Simulation summary

HSE06 on r2SCAN geometries gives an O atom (bonded to 1 Ga and 2 Zn; 3.56 Å from the defect) at interstitial H (charge +1; as a hydroxyl; nearest metals Zn at 2.4 Å, Zn at 2.5 Å, Zn at 2.5 Å, Ga at 3.0 Å and Zn at 3.0 Å) in amorphous Ga-Zn oxide (Ga:Zn = 1:1) (remark: such values missed their lab check; a learned potential made the glass) a ¹⁷O NMR quadrupolar coupling parameter C_Q of 3.59 MHz.